Calculated properties

Task: estimate the r2SCAN result for InPt₅Pd₂ [No. 55].
Answer: total DOS at the Fermi energy calculated with SOC 1.03 per eV per atom

Task: estimate the r2SCAN result for Ca2YbBN3 [P4/mmm].
Answer: total DOS at the Fermi energy calculated with SOC 0.79 per eV per atom

Task: estimate the r2SCAN result for Tl₃PdRh₂Y₂Gd [No. 38].
Answer: total DOS at the Fermi energy calculated with SOC 0.57 per eV per atom

Q: What does r2SCAN+rVV10 give for Ce₂RaS₃ [No. 164]?
A: The total DOS at the Fermi energy calculated with SOC is 0.57 per eV per atom.

Q: What does r2SCAN give for CaGdPt2 [P4/mmm]?
A: The total DOS at the Fermi energy calculated with SOC is 0.40 per eV per atom.

Task: estimate the r2SCAN result for OsUB₄ [No. 65].
Answer: total DOS at the Fermi energy calculated with SOC 0.49 per eV per atom

Task: estimate the r2SCAN result for AuPt₂Ca₅ [No. 140].
Answer: total DOS at the Fermi energy calculated with SOC 0.55 per eV per atom

Task: estimate the r2SCAN result for Al₃CoHf₃Ge₂ [No. 189].
Answer: total DOS at the Fermi energy calculated with SOC 0.38 per eV per atom